DFT results

methylated a-SiO₂ slab modeling SiOCH, bearing 2.8 Si-CH₃ groups and 1.4 OH groups per nm², reaction O-H* + Si2Cl6 → O-SiCl3* + SiHCl3, surface cell area 1.45 nm², p = 10 Pa by transition-state theory on r²SCAN+rVV10 (remark: this method missed its lab check on sticking probabilities; one patch of a glass that a learned potential made; the slab may have a lower form; with estimated vibrations) => log10 of the net rate per site in s⁻¹ at 150 °C, for this reaction in the absence of competing ones -14.8, log10 of the net rate per site in s⁻¹ at 250 °C, for this reaction in the absence of competing ones -12.4, log10 of the net rate per site in s⁻¹ at 350 °C, for this reaction in the absence of competing ones -10.7, log10 of the net rate per site in s⁻¹ at 450 °C, for this reaction in the absence of competing ones -9.4